Computed values

Task: estimate the hybrid DFT (HSE06) result for the point defect W_Ga (site 2 of 2) in CaGa4O7 (C2/c) (site fraction 1/8).
Answer: lattice constant a 13.16 Å, lattice constant b 9.074 Å, lattice constant c 5.744 Å, mean distance from the doped site to its 4 nearest neighbours 1.946 Å and change in volume per atom 1.495 %

Task: estimate the PBEsol+D3(BJ) result for the point defect Cd_Li in antifluorite Li2O (dopant: Cd, 3.85%).
Answer: net spin moment of the cell 0.981 μB and largest spin moment on one atom 0.128 μB

Task: estimate the DFT-PBEsol result for the (001) facet of MgZrCo (Cmcm) (thickness t = 11.9 Å).
Answer: work function 3.75 eV

Q: What does DFT-PBEsol give for the neutral point defect v_C (site 3 of 3) in Ti3Mo2Al2C3 (R3m) (40-atom host supercell)?
A: The density of states within about 0.4 eV of the Fermi level is 0.507 states/eV per atom.

Q: What does DFT (r2SCAN) give for the (10-10) facet of CoNi3 (R-3m) (thickness t = 5.6 Å)?
A: The density of states within about 0.2 eV of the Fermi level is 1.059 states/eV per atom, the spin polarisation near the Fermi level is -72.28 % and the largest spin moment on one atom is 2.090 μB.

Task: estimate the PET-OMat-S (machine-learned potential) result for BaMnFeAs2 (I-4m2) (remark: doubtful: it relaxed to a cell whose proportions differ from the given one's by over 8%).
Answer: bulk modulus 51 GPa

Task: estimate the MACE-MPA-0 (machine-learned potential) result for the point defect Cd_Si in low quartz (SiO2) (site fraction 1/18).
Answer: substitution energy 9.62 eV

Task: estimate the OFR2 result for CoCuAgAl2 (Cmcm).
Answer: density of states within about 0.4 eV of the Fermi level 0.561 states/eV per atom, spin polarisation near the Fermi level -38.80 % and largest spin moment on one atom 1.760 μB